With r²SCAN, we obtain for CaLaInSn (F$\bar{4}$3m) an electronic density of states near the Fermi level (within about 0.2 eV) of 0.559 states/eV per atom, an avg. Fermi velocity v$_F$ of 6.620 10⁵ m/s, a Drude ħω_p (rms average over x, y and z) of 4.833 eV and a product of resistivity and electron mean free path, averaged over directions of 14.78 10⁻¹⁶ Ω m².

Calculations on BaRh$_2$GaAs (I4mm) (under biaxial strain of +1% in the (100) plane, other dimensions fixed) with HSE yield an electronic density of states near the Fermi level (within about 0.2 eV) of 0.206 states/eV per atom, a strain energy per atom of 2.073 meV per atom and a mean in-plane stress (negative in compression) of 1.521 GPa.

With vdW-DF-C09, we obtain for AlLaPtAu (R3m) an electronic density of states near the Fermi level (within about 0.2 eV) of 0.596 states/eV per atom and an avg. Fermi velocity v$_F$ of 5.564 10⁵ m/s.

With HSE, we obtain for CdIr2Sn2 (P-3m1) an electronic density of states near the Fermi level (within about 0.2 eV) of 0.310 states/eV per atom, a modulus of rigidity (Hill average) of 56.44 GPa, an aggregate Young's modulus Y (VRH) of 150.6 GPa, an elastic stiffness c11 of 213.6 GPa, an elastic stiffness c12 of 111.9 GPa and an elastic stiffness c13 of 115.3 GPa.